Task: estimate the HSE06 hybrid DFT result for the (01-1) face of triclinic C<sub>12</sub>H<sub>12</sub>Br<sub>2</sub>N<sub>2</sub>Zn (#2) (outermost layer Br, subsurface H, H (out of 3 H), half a plane of C, C, ZnH (out of ZnCH<sub>2</sub>), N, H, CBr, CH<sub>2</sub> (out of CH<sub>3</sub>) and 2 C, from the bulk band edges).
Answer: electron affinity (EA) 2.78 eV

Q: What does HSE06 hybrid DFT give for the (1-10) face of triclinic MnSnF<sub>4</sub> (#2) (outermost layer half a plane of Sn<sub>2</sub>F<sub>2</sub>, subsurface F, from the bulk band edges)?
A: The electron affinity (EA) is 2.35 eV.

Q: What does r2SCAN+rVV10 give for the (010) face of orthorhombic Sc<sub>2</sub>TeSe<sub>2</sub> (#71) (outermost layer Sc<sub>2</sub>TeSe<sub>2</sub>, subsurface Sc<sub>2</sub>TeSe<sub>2</sub>, from the bulk band edges)?
A: The electron affinity (EA) is 4.49 eV.

Q: What does HSE06 hybrid DFT give for the (010) surface of Ag2Cu2TeO6 (C2/m) (ending in AgCuO2 over TeO2, from the bulk band edges)?
A: The electron affinity (EA) is 4.01 eV.

Q: What does HSE06 hybrid DFT give for the (011) surface of MnCrO4 (Cmcm) (ending in 4 O over Cr, from the bulk band edges)?
A: The electron affinity (EA) is 5.62 eV.

Q: What does r2SCAN+rVV10 give for the (11-20) face of hexagonal antiperovskite Ba<sub>3</sub>BiN (outermost layer Ba, subsurface BaBiN, from the bulk band edges)?
A: The electron affinity (EA) is 1.17 eV.

Task: estimate the r2SCAN+rVV10 result for the (103) surface of Ba4Bi2O (I4mm) (ending in Ba over O, from the bulk band edges).
Answer: electron affinity (EA) 2.11 eV

Q: What does r2SCAN+U give for the (110) face of monoclinic nickel tungstate (#13) (outermost layer O, subsurface O, from the bulk band edges)?
A: The electron affinity (EA) is 5.38 eV.

Task: estimate the r2SCAN meta-GGA result for the (101) face of orthorhombic BaLu<sub>2</sub>O<sub>4</sub> (#62) (outermost layer Lu, subsurface BaO, from the bulk band edges).
Answer: electron affinity (EA) 0.49 eV

Q: What does r2SCAN+rVV10 give for the (10-1) face of monoclinic AsS<sub>2</sub> (#4) (outermost layer S, subsurface S and As<sub>2</sub>S<sub>2</sub>, from the bulk band edges)?
A: The electron affinity (EA) is 4.34 eV.

Q: What does r2SCAN meta-GGA give for the (01-12) surface of Sr3MgPtO6 (R-3c) (ending in half a plane of SrMg over O, from the bulk band edges)?
A: The electron affinity (EA) is -0.54 eV.

Task: estimate the r2SCAN meta-GGA result for the (100) face of cubic MgSc<sub>2</sub>O<sub>4</sub> (#227) (outermost layer half a plane of Mg, subsurface Sc<sub>2</sub>O<sub>4</sub>, from the bulk band edges).
Answer: electron affinity (EA) 1.70 eV

Q: What does r2SCAN meta-GGA give for the (101) surface of CaSeO4 (I41/a) (ending in Ca over O, from the bulk band edges)?
A: The electron affinity (EA) is 2.36 eV.

Task: estimate the HSE06 hybrid DFT result for the (10-14) face of calcite (calcium carbonate) (outermost layer O, subsurface CaCO, from the bulk band edges).
Answer: electron affinity (EA) 0.32 eV

Task: estimate the HSE06 hybrid DFT result for the (101) surface of Cu2ZnSnS4 (I-42m) (ending in half a plane of Zn over S, from the bulk band edges).
Answer: electron affinity (EA) 4.54 eV

Task: estimate the r2SCAN meta-GGA result for the (102) surface of LaCuOTe (P4/nmm) (ending in CuO over Te, from the bulk band edges).
Answer: electron affinity (EA) 2.41 eV

Task: estimate the HSE06 hybrid DFT result for the (001) face of tetragonal La<sub>10</sub>S<sub>19</sub> (#86) (outermost layer 2 S, subsurface S, from the bulk band edges).
Answer: electron affinity (EA) 4.55 eV

Q: What does HSE06 hybrid DFT give for the (001) face of monoclinic CuAuSe<sub>4</sub> (#11) (outermost layer Se, subsurface Cu, from the bulk band edges)?
A: The electron affinity (EA) is 4.83 eV.

Q: What does r2SCAN meta-GGA give for the (211) face of cubic Y<sub>3</sub>Cu<sub>3</sub>Sb<sub>4</sub> (#220) (outermost layer Cu, subsurface Sb, from the bulk band edges)?
A: The electron affinity (EA) is 4.66 eV.

Q: What does HSE06 hybrid DFT give for the (10-1) face of monoclinic Sr<sub>2</sub>FeTaO<sub>6</sub> (#14) (outermost layer half a plane of O, subsurface half a plane of O and O, from the bulk band edges)?
A: The electron affinity (EA) is 3.72 eV.

Q: What does r2SCAN meta-GGA give for the (10-14) surface of 9R-BaRuO3 (R-3m) (ending in Ru over 2 O, from the bulk band edges)?
A: The electron affinity (EA) is 4.08 eV.

Task: estimate the r2SCAN meta-GGA result for the (110) face of stephanite (Ag<sub>5</sub>SbS<sub>4</sub>) (outermost layer half a plane of Ag, subsurface half a plane of S, half a plane of S, half a plane of Ag and Ag, from the bulk band edges).
Answer: electron affinity (EA) 4.73 eV

Q: What does HSE06 hybrid DFT give for the (10-1) face of monoclinic Ca<sub>2</sub>Mg<sub>2</sub>As<sub>3</sub> (#12) (outermost layer Mg, subsurface CaAs<sub>2</sub>, from the bulk band edges)?
A: The electron affinity (EA) is 2.73 eV.

Q: What does HSE06 hybrid DFT give for the (110) face of monoclinic Ag<sub>2</sub>CdSiSe<sub>2</sub>S<sub>2</sub> (#5) (outermost layer half a plane of Cd, subsurface S, from the bulk band edges)?
A: The electron affinity (EA) is 4.26 eV.

Q: What does r2SCAN meta-GGA give for the (101) face of tetragonal SrAgSF (#129) (outermost layer S, subsurface AgF, from the bulk band edges)?
A: The electron affinity (EA) is 3.69 eV.

Q: What does HSE06 hybrid DFT give for the (010) face of monoclinic Zn<sub>3</sub>SeS<sub>2</sub> (#9) (outermost layer Zn<sub>2</sub>SeS, subsurface Zn<sub>2</sub>S<sub>2</sub>, from the bulk band edges)?
A: The electron affinity (EA) is 3.57 eV.

Task: estimate the r2SCAN+U result for the (011) surface of ZnFe2(AsO4)2(OH)2 (P21/c) (ending in O over half a plane of Zn and OH, from the bulk band edges).
Answer: electron affinity (EA) 5.02 eV

Task: estimate the r2SCAN+U result for the (001) face of low-temperature 4H-strontium manganite (outermost layer SrO, subsurface O and Mn, from the bulk band edges).
Answer: electron affinity (EA) 2.21 eV

Task: estimate the r2SCAN+U result for the (0001) face of rhombohedral BaCo<sub>2</sub>(PO<sub>4</sub>)<sub>2</sub> (#148) (outermost layer half a plane of Ba, subsurface O, from the bulk band edges).
Answer: electron affinity (EA) 1.41 eV

Q: What does r2SCAN meta-GGA give for the (201) face of tetragonal ZrP<sub>2</sub>S<sub>6</sub> (#84) (outermost layer S, subsurface S, from the bulk band edges)?
A: The electron affinity (EA) is 4.39 eV.

Q: What does HSE06 hybrid DFT give for the (11-1) face of triclinic CsSnSe<sub>3</sub> (#2) (outermost layer Se, subsurface Se and SnSe, from the bulk band edges)?
A: The electron affinity (EA) is 4.15 eV.

Task: estimate the r2SCAN meta-GGA result for the (110) surface of Ba7SrTi8O24 (I4mm) (ending in half a plane of O over Ba4Ti4O4, from the bulk band edges).
Answer: electron affinity (EA) 4.12 eV